Simulation summary

With r2SCAN meta-GGA, we obtain for ScNi₂Pt₉CuZn₃ in Pmmm an atomic volume of 14.3 A^3/atom.
With HSE06 hybrid DFT, we obtain for Mg₄Sc₃Sb₂N₉ in C2/m a computed band-gap energy of 2.55 eV.
With HSE06 hybrid DFT, we obtain for NaSrSbO₄ in P2₁/c a computed band-gap energy of 4.36 eV.
With r2SCAN+U, we obtain for Sc₂VO₅ in P2₁/m a bulk modulus B_0 of 153 GPa.
With the study of a defect (r2SCAN+rVV10, against HSE06's band edges), we obtain for the Hᵢ defect in CdAl₂GeAs₄ in I4̄ an E_f(defect) at E_F = (E_V + E_C)/2 for the most favorable chemical potentials of 1.53 eV.
With r2SCAN meta-GGA, we obtain for HfAl8C7 in R3m a density of 4.26 g/cm3, an E_hull (compound itself excluded from the hull) of 107 meV/atom, a cohesive energy of 5.75 eV atom⁻¹ and a D(E_F) of 0.16 per eV per atom.
Experiment gives ZnSnAs2 (I-42d) a density of 5.53 g/cm³ (298 K, pycnometry). With r2SCAN meta-GGA, we obtain for chalcopyrite ZnSnAs₂ in I4̄2d a density of 5.48 g/cm3, an E_hull (compound itself excluded from the hull) of -93 meV/atom and a cohesive energy of 2.86 eV atom⁻¹.
Calculations on Li₂Nb₃Ga₇O₂ in P2/c (ISPIN = 1) with r2SCAN meta-GGA yield an atomic volume of 13.6 A^3/atom.